We ran r2SCAN+rVV10 on an O atom (in C3H8O2V; bonded to V) of the adsorbed product of the step O-VO(OiPr)2* → O-VHO(OiPr)* + Me2C=O (earlier: VO(OiPr)3 binds at O-H and loses OiPr as iPrOH) on α-cristobalite SiO2(101) with 4.9 Q³ silanols/nm² (coverage 0.61 per nm²) (remark: the product may have lower forms) and found that its d(O–V) is 1.57 angstrom and its Δz above the uppermost heavy atom of the adsorbate-free surface is 2.0 angstrom.